Calculated properties

Pt2S2Se4Ta [P3m1, No. 156], neutral Se vacancy (VSe) (site 1 of 4), 36-atom supercell / r2SCAN+D3(BJ) / electronic density of states near the Fermi level (within about 0.4 eV) 0.321 states/eV per atom
Ba2AuCuAs2 [P-6m2], Ni substituting for Cu, 1 in 4 / r²SCAN / electronic density of states near the Fermi level (within about 0.4 eV) 0.231 states/eV per atom